Formula, Symmetry, System, Functional, Remark, Result
ferroelectric LiNbO3, R3c, interstitial Ti, HSE06, -, ε(4+/3+) − Ev 3.73 eV; Ec − ε(4+/3+) 1.40 eV; ε(3+/2+) − Ev 4.15 eV; Ec − ε(3+/2+) 0.98 eV
alpha-quartz silica, #154, defect pair of a magnesium dopant on a silicon site and an aluminum dopant on a silicon site (MgSi–AlSi), r²SCAN, the host may rearrange around Al_Si–Mg_Si(+2); the host may rearrange around Al_Si–Mg_Si(+1), ε(2+/+) − Ev -0.50 eV
double perovskite strontium zinc tungstate, #14, iron dopant on a zinc site (FeZn), r2SCAN with HSE06 band edges, "further charges may be stable; The perfect crystal gains by a distortion that a defect or a carrier set off in another calculation, so it is probably unstable at 0 K, and these numbers are for the undistorted form", ε(0/−) − Ev 3.94 eV; Ec − ε(0/−) 0.64 eV; ε(−/2−) − Ev 4.19 eV; Ec − ε(−/2−) 0.39 eV
(100) SnTiO3 surface, #11, terminated by Sn over O, r2SCAN+rVV10, -, calculated surface electronic gap 2.11 eV